DFT results

- interstitial hydrogen near the interface of a HfO₂/SiO₂ stack on Si₀.₅Ge₀.₅(001) strained to the Si lattice, 1.3 Å into the amorphous SiO₂ from interface 1, the upper (001) face of Si₀.₅Ge₀.₅, bound to 1 silicon atoms in charge +1 and 1 in charge -1: HSE (remark: one site in one model; one charge is only metastable; its rebonding leaves an atom further out short of a bond; this method missed its lab check; includes rebonding) position of the vertical 0 → -1 level above the top of the valence band of Si₀.₅Ge₀.₅ 0.81 eV, E_rel (q: 0 → -1, after the vertical transition) 1.01 eV, ΔQ between the relaxed geometries of charge states 0 and -1 18.9 amu^½ Å
- hydrolysis of the Si-O bond of a Si(OH)₃-OSi(CH₃)₃ model cluster (silylated oxide or low-k film) under acidic attack by H₃O⁺ in aqueous solution, plus 3 explicit H2O, etchant conc. 1 M, proceeding associatively: LC-ωPBE-D3(BJ)/SMD//B3LYP-D4 (remark: this method missed its lab check; the change with temperature is unreliable; probably too high, as the hydronium must stay beside the bond) log10(k_Eyring/s⁻¹) per bond at 80 °C with 1 mol/L etchant -2.3, log10(k_Eyring/s⁻¹) per bond at 160 °C with 1 mol/L etchant -1.5
- Ge vacancy defect near the (001) Ge/GeO₂ interface, 3.5 Å into the Ge from interface 1, at a site bonded to 4 Ge: r²SCAN (remark: one site in one model; one charge is only metastable; a nearby site is lower; a lower state of another sort isn't counted; not converged with the cell's size; the same calculation in HSE06 missed its lab check) thermodynamic charge-state transition energy (+1/0) from the top of the germanium valence band -0.49 eV, thermodynamic charge-state transition energy (0/-1) from the top of the germanium valence band -0.25 eV
- wurtzite GaN in P63mc, In on Ga's site next to a vacancy of N, charge +2, spin 1/2, about Cs symmetry, nucleus: Ga with 3 N at 1.88 Å, 3.38 Å from the atom with the most spin: HSE CQ(⁶⁹Ga) 97.4 MHz, EFG asymmetry parameter η 0.01, net unpaired spin inside the atomic Voronoi polyhedron 0.084 electrons, s-orbital spin population in the atom's PAW sphere -0.002 electrons, net p-electron spin within the atom's projector augmented-wave sphere 0.015 electrons, d contribution to the site's PAW-sphere spin magnetisation 0.006 electrons
- hydroxylated wurtzite ZnO(0001) (5.6 bridging OH/nm²), N atom (bonded to 3 Si, and to Zn of the surface) of intact adsorbed trisilylamine, 0.92 nm⁻² coverage: r2SCAN on r2SCAN+rVV10 geometries (remark: the slab has an unscreened polarization field; at best metastable, as a reacted form is lower; a bond of the surface opens) ground-state Bader charge of N -2.22 e, net Bader charge of the core-ionized nitrogen atom, core-hole charge included -1.71 e, core-hole-induced increase in the adsorbate's Bader electron count (overestimates CT) 0.29
- interstitial Cl in amorphous InGaZnO4: HISS (remark: a learned potential made the glass; not checked against measurements; a lower hop is often missed; one hop doesn't show how mobile it is) σ over sites of the minimum single-hop migration barrier, Cl at q = -1 0.68 eV
- reaction of TiCl₄ with PH₃ to form Ti(PH₂)Cl₃ and HCl in the gas phase: PBE0-D3(BJ)//ωB97X-D3(BJ) (remark: the same calculation in ωB97M-V missed its lab check on transition metals' reaction enthalpies) H(products) − H(reactants) at 298 K 111.1 kJ/mol
- Si-N bond scission by aqueous H₃PO₄ in Si(OH)₃-NHSi(OH)₃ (a model cluster for Si3N4), 3 added explicit waters, c(etchant) = 1 mol/L, associative path instead of the lowest path located: ωB97M-V/SMD//B3LYP-D4 (remark: this method missed its lab check; ωB97M-V's Si-N barriers are far below those from measured etch rates) activation free energy at 25 °C (largest rise from the reactants or any earlier minimum) 34.2 kJ/mol
- amorphous gallium zinc oxide with an atomic Ga:Zn ratio of 1:2, Zn atom (bonded to 3 O; to 4 O without the defect; 1.45 Å from the defect) at an O vacancy (charge 0; the missing O was bonded to 4 Zn; nearest metals Zn at 1.4 Å, Zn at 1.4 Å, Zn at 1.7 Å, Zn at 3.1 Å and Zn at 3.4 Å): r²SCAN (remark: such values missed their lab check; a learned potential made the glass) QCC C_Q for Zn-67 14.6 MHz, EFG asymmetry parameter η 0.19
- [Ce(C₂F₃O₂)(H₂O)₈]2+ in water, tricapped trigonal prismatic, doublet, ligand bound by 1 carboxyl O; ligand, in any protonation state: trifluoroacetate: ωB97M-V/SMD//B3LYP-D4 with no outer waters Ce charge in Knizia's intrinsic atomic orbital scheme 1.49 e, intrinsic atomic orbital charge on the trifluoroacetate ligand -0.72 e, mean IAO charge of the aqua ligands 0.15 e, IAO charge on the most positive H 0.428 e, atomic spin population of cerium 1.01
- MoF₆* → MoF₅* + F* on I-precovered, Si-terminated Mo₃Si(110) (5.2 I/nm²), lateral cell area: 1.35 nm²: r2SCAN+rVV10//rev-vdW-DF2 (remark: the same calculation in rev-vdW-DF2 missed its lab check on clean surfaces' barriers) Ea from the adsorbed reactant 0.43 eV
- the gas-phase dissociation LaH(OEt)2 → La(OEt)2 + H: B2GP-PLYP-D3(BJ)//ωB97X-D3(BJ) (remark: not checked against measurements) energy required to break the bond at T = 0 K 2.65 eV
- adsorbate-free Mo(110), band of the bend of CH bonded to two C and Mo (the 6th highest in wavenumber of 6 such; 2 modes per cell) at the reacting site after the step aniline → NHPh* + H* (aniline dissociates at a bond to H), A_cell = 1.1 nm²: GGA-PBEsol (remark: not checked against measurements; the product may have lower forms) surface-normal component of the infrared intensity per cell 7.8 km/mol
- aqueous oxidation of the Ge-Si bond of GeH2-Si on an edge of a ten-atom cage cut from silicon and capped with H, as on a (100) face, with Si elsewhere (a cluster model of SiGe) by H2O2, multistep oxidation in 1 M etchant with 3 extra explicit solvent waters: PBE0-D3(BJ)/SMD//B3LYP-D4 (remark: this method missed its lab check; in ωB97M-V/SMD it lies below a neighboring minimum, so is no barrier from that side) free energy of TS1 with respect to the isolated reactants at 25 °C (Si–O formation with 2 H transfers) 91.1 kJ/mol
- Ge(110) with a monolayer of H (one on each outermost Ge atom), etch step (*Ge)(*GeH)2GeH + H2(g) → (*GeH)2GeH2 + *GeH (H2 breaking the Ge-Ge back bond), 1.36 nm² slab model: transition-state theory on rev-vdW-DF2//r2SCAN+rVV10 (remark: r2SCAN+rVV10 missed its lab check on barriers) log10(r/s⁻¹) for barrier crossing per vacant site from the gas at 1 Torr and 25 °C -33.9, log10(r/s⁻¹) for barrier crossing per vacant site from the gas at 1 Torr and 250 °C -17.2, log10(r/s⁻¹) for barrier crossing per vacant site from the gas at 1 Torr and 600 °C -8.3
- zinc-blende AlAs, missing As atom, M_tot = 1 μ_B at q = +2, M_tot = 0 μ_B at q = +1: r²SCAN (remark: one charge is never the lowest (negative U); such barriers missed their lab check, and real ones can be far lower) classical barrier for hole capture at charge state +1 (configuration-coordinate diagram) 0.16 eV
- NH₂/NH-terminated β-Si₃N₄(0001) (6.0 NH₂ nm⁻², 6.0 NH nm⁻²), band of the C-H stretch of CH2 bonded to two C (the lower in wavenumber of 2 such; one mode per cell) at the reacting site after the step Ru(chd)(CO)3 → Ru(chd)(CO)2* + CO (chd = 1,3-cyclohexadiene), A_cell = 1.5 nm²: r2SCAN+rVV10 (remark: not checked against measurements; the product may have lower forms) surface-normal component of the infrared intensity per cell 0.6 km/mol
- amorphous indium gallium oxide with an atomic In:Ga ratio of 1:1, O atom (bonded to 2 In and 1 Ga; 3.86 Å from the defect) at interstitial H (charge -1; as a hydroxyl; nearest metals Ga at 2.3 Å, Ga at 2.6 Å, In at 2.6 Å, Ga at 2.6 Å and In at 2.7 Å): r²SCAN (remark: not checked against measurements; a learned potential made the glass; metals trap two of the electrons, and in HSE06 such forms are almost never as stable as charge +1; includes a lasting rearrangement of the glass; without the cell's charged background, about 0.2 eV higher per unit of positive charge; with the core hole its sign may differ) ΔEB(O 1s, initial state) with respect to the pristine-film O average 0.02 eV, defect-induced initial-state shift in the O 1s binding energy of the same atom 0.23 eV
- amorphous gallium zinc oxide with an atomic Ga:Zn ratio of 2:1, O atom (bonded to 3 Ga at 1.94 to 1.99 Å), sample 3, generated by quenching, no defect introduced: r2SCAN with semicore states (remark: such values missed their lab check; a learned potential made the glass) nuclear quadrupole coupling constant C_Q of ¹⁷O 3.37 MHz
- amorphous In-Ga-Zn oxide (In:Ga:Zn = 3:1:1), O atom (bonded to 3 In and 1 Zn; 3.21 Å from the defect) at interstitial H (charge -1; as a hydroxyl; nearest metals Zn at 2.6 Å, In at 2.9 Å, In at 2.9 Å, Ga at 3.0 Å and In at 3.1 Å): r²SCAN (remark: not checked against measurements; a learned potential made the glass; it may ionize in a larger cell; metals trap two of the electrons, and in HSE06 such forms are almost never as stable as charge +1; without the cell's charged background, about 0.2 eV higher per unit of positive charge; with the core hole its sign may differ) ΔEB(O 1s, initial state) with respect to the pristine-film O average 0.50 eV, defect-induced initial-state shift in the O 1s binding energy of the same atom -0.08 eV
- elementary step AlH(N(CH₃)₂)* → AlH* + N(CH₃)₂* over the Al/Ru-terminated RuAl(110) slab: RPBE//rev-vdW-DF2 Ea from the adsorbed reactant 1.66 eV
- acac ligand detachment from Ru(acac)3* to give Ru(acac)2* + acac* on Ru(0001) with Si preadsorbed at 12.6 × 10¹⁴ atoms/cm², 1.59 nm² cell, acac: acetylacetonate: RPBE//rev-vdW-DF2 (remark: the surface itself rearranges; an adsorbed state may be short-lived; the layer has a lower arrangement that the search missed; the search may have missed a lower arrangement of the layer; the path may rise further; only an estimate, as no saddle converged; the reactant is unbound in this method, so this means little) Ea from the adsorbed reactant 1.71 eV
- Si₂H₆* + Cl* → SiH₃SiH₂* + HCl* step on Si-terminated NbSi₂(101̄2) bearing a Cl precoverage of 9.1 atoms per nm², lateral cell area: 1.53 nm²: optB88-vdW//rev-vdW-DF2 (remark: the same calculation in rev-vdW-DF2 missed its lab check on clean surfaces' barriers; the surface itself rearranges; the layer rearranges into a lower form than its reference; an adsorbed state may be short-lived; it may split as it lands; the layer rearranges into a higher form than its reference, and a lower one may exist; the layer has a lower arrangement that the search missed; the barrier may be too high, as the path starts above the reactants' lowest state; the search may have missed a lower arrangement of the layer; may include a further rebuilding of the surface) activation energy relative to the separately adsorbed reactants 2.46 eV
- Al1 Sb1 in F4̄3m, cubic, copper interstitial at the Sb-core 30-degree Shockley partial, Burgers vector 1/6⟨112⟩, line along ⟨110⟩, glide plane (111), core structure: glide set, with its core atoms paired along the line, one defect per 17.5 Å of line: r²SCAN (remark: this method missed its lab check in Si; the clean core has a lower form, which was corrected for; includes the potential of a charged line, which depends on the cell) binding energy to the dislocation (positive = attractive) for a mid-gap Fermi level, charge state -1 at the core and +1 in the bulk 1.34 eV, dislocation binding energy of the defect with charge +1, positive if attractive 0.04 eV, dislocation binding energy of the defect with charge -1, positive if attractive 1.90 eV
- HfO₂:Sc (Pca2₁, 6.25% cation-site substitution, 1.56% of O sites vacant for charge balance), (111) layer under equibiaxial strain of +1%, one Hf₃₀Sc₂O₆₃ special quasi-random cell, domain-wall-free polarization reversal through the tetragonal phase: r2SCAN+rVV10 (remark: not checked against measurements; the tetragonal structure is distorted) transition-state energy for polarization switching, relative to the initial polar state 62.8 meV per formula unit, E_reversed − E_initial (dopants fixed in place) 6.9 meV per formula unit, switched charge density along c divided by two (Ps) 48.2 μC/cm2, spontaneous polarisation normal to the film surface, Ps,⊥ 27.7 μC/cm2
- solution-phase reaction H₂O + SiF₃(SiH₂OH) → SiH₃(OH) + SiF₃(OH) (solvent: water), 1 M in pure H2O, no dissociation, no explicit solvent waters: r2SCAN-D4/SMD//B3LYP-D4 (remark: checked against only a few measurements) Gibbs free energy change for the reaction at 25 °C -127.8 kJ/mol
- V_S–2F complex near the a-Al₂O₃/monolayer MoS₂ interface, z = 1.5 Å into the MoS₂ monolayer, with z = 0 at interface 1: HISS (remark: one site in one model; a broken-symmetry spin state; includes a wider rearrangement of the stack; its depth differs with its charge; not checked against measurements) E_bind(2 F) referenced to free atoms, positive for binding, q = -1 for both initial and final states 7.65 eV
- monolayer of TiOF₂ isostructural with NbOI₂, relaxed from a polar start: r²SCAN (remark: not checked against measurements; the polar form is unstable; another form is lower than the polar one) absolute VBM position (referenced to the vacuum above) -8.445 eV, energy of the conduction band bottom with the top-side vacuum level set to zero -5.081 eV
- bare Al(111), surface Al atom (bonded to 8 Al, and to Cl of the adsorbate; 0.1 Å above the adsorbate-free surface's top heavy atom) beside reacted ClF3 (split into Cl (on Al) and 3 × F (on Al)), coverage 0.91 per nm²: PBEsol ΔSCF on r2SCAN+rVV10 geometries (remark: its lab check passed, but had no case like this; other products may be lower) BE(Al 2p3/2) relative to the Fermi edge with single-line experimental calibration 73.08 eV, Al 2p3/2 relative binding energy (substrate line set to zero) 0.44 eV
- Sb at the coincidence interface of Cu(111) with bcc Ta(110), most stable site, one solute atom per 0.78 nm², matched at 14:10 surface cells, rotated by 10.2°, Ta strained by 3.1% and -2.7%: r²SCAN (remark: an idealized interface, with no sites tried inside the Ta) distance from the Sb solute to the nearest Cu atom 2.57 Å, distance from the Sb solute to the nearest Ta atom 2.76 Å, net atomic charge of the Sb solute (Bader) -0.29 e, Voronoi atomic volume of segregated Sb 14.5 Å³
- freestanding Hf₀.₅Zr₀.₅O₂ membrane with (100) faces and 8 cation layers, derived from the tetragonal P42/nmc polymorph, hkl in the 3.6 × 3.6 × 5.2 Å setting, alternating-plane Hf/Zr ordering, each face carrying 1 × (3 O → 2 N) in a 37 Å² surface cell: r2SCAN on r2SCAN+rVV10 geometries (remark: not checked against measurements) parent-crystal ΔE vs. bulk monoclinic (P21/c) 113.7 meV per cation
- fluorosilicate glass (SiOF) with 7% F (modelled as Si36F8O68), reaction Si-F + H2S → Si-SH + HF of one molecule with one Si-F bond, at one 1.58 Å bond picked as typical, with the attacked Si bonded to F at 1.58, O at 1.61, O at 1.61 and O at 1.61 Å, and the leaving F to 1 Si: rev-vdW-DF2 on r2SCAN+rVV10 geometries (remark: barely checked against measurements; the glass is a bond-switching model; probably about 0.2 eV too low, to judge by coupled cluster on molecules) transition state energy ETS (referenced to the free gas and pristine glass) 1.64 eV, ΔE‡ relative to the molecule's lowest minimum beside the bond 0.81 eV